Calculated properties

WC (Fm-3m)
functional: RPBE
N(E) within ~0.4 eV of EF: 0.518 states/eV per atom